formula	space group	case	theory	remark	surface energy per unit area [J/m2]	measured
chalcopyrite InGaP2	I-42d	(110) surface, 6.0 Å film	DFT (PBEsol)	-	0.81	-
NiSi2	Fm-3m	(111) surface, 6.2 Å film	DFT (PBE)	doubtful: it includes the strain energy of another functional's geometry	1.03	-
GaPb$_2$Sn$_2$	P2/c	(100) face, 18.3 Å film	DFT (PBEsol)	-	0.46	-
VW$_2$CN$_2$	Amm2	(010) face, 7.1 Å film	DFT (PBEsol)	-	3.06	-
WIrO4	P21/c	(001) surface, 7.8 Å film	r2SCAN meta-GGA	doubtful: it includes the strain energy of another functional's geometry	1.55	-
monoclinic Ag$_2$CO$_3$	-	(001) face, 14.8 Å film	DFT (PBE)	doubtful: it includes the strain energy of another functional's geometry	0.37	-
PdTe$_2$	P$\bar{3}$m1	(10$\bar{1}$0) face, 7.1 Å film	r2SCAN meta-GGA	doubtful: it includes the strain energy of another functional's geometry	0.30	-
CoFe	Pm$\bar{3}$m	(110) face, 15.6 Å film	PET-OMat-S (machine-learned potential)	-	2.31	-
ZrTiO$_4$	C2/m	(110) face, 3.6 Å film	DFT (PBEsol)	-	0.60	-
Ti$_5$C$_2$N$_3$	C2/m	(100) face, 10.1 Å film	PET-MAD-S 1.6 (machine-learned potential)	-	2.11	-
monteponite (CdO)	-	(001) face, 16.5 Å film	PBE+D3(BJ)	doubtful: it includes the strain energy of another functional's geometry	0.82	CdO (Fm-3m): mean surface energy = 0.5 J/m² (rough surface enthalpy from heat of dissolution of powder, heat of solution calorimetry)
LaNi$_2$Ge$_2$	I4/mmm	(100) face, 4.2 Å film	r2SCAN meta-GGA	-	1.31	-
AlBiO3	R-3	(11-20) surface, 5.0 Å film	SevenNet-0 (machine-learned potential)	-	0.61	-
SnGe$_2$SSe$_2$	P3m1	(11$\bar{2}$0) face, 7.9 Å film	r2SCAN+rVV10	doubtful: it includes the strain energy of another functional's geometry	0.30	-
RuIr	P-6m2	(11-20) surface, 6.8 Å film	DFT (PBEsol)	-	3.71	-
TiWGe2Si2	C2	(100) surface, 8.3 Å film	DFT (PBE)	doubtful: it includes the strain energy of another functional's geometry	1.42	-
Ta$_2$HfSi$_6$	C222	(001) face, 19.9 Å film	MACE-MPA-0 (machine-learned potential)	-	1.95	-
Li$_2$AlGa$_2$As	P3m1	(11$\bar{2}$0) face, 6.4 Å film	DFT (PBEsol)	-	0.72	-
RuCoGa$_2$	P4/mmm	(110) face, 4.1 Å film	DFT (PBE)	doubtful: it includes the strain energy of another functional's geometry	1.59	-
In$_3$AlN$_4$	P3m1	(11$\bar{2}$0) face, 8.6 Å film	PET-MAD-S 1.6 (machine-learned potential)	-	1.40	-
Ir$_3$Rh	C2/m	(010) face, 4.1 Å film	DFT-LDA	doubtful: it includes the strain energy of another functional's geometry	3.87	-
TiPdSi2	P21/m	(010) surface, 5.3 Å film	DFT (PBEsol)	-	1.59	-
zinc-blende ZnS	-	(110) face, 9.5 Å film	Stillinger-Weber (force field)	-	1.19	-
TiIrO$_4$	Cmmm	(100) face, 6.4 Å film	MACE-MPA-0 (machine-learned potential)	-	0.92	-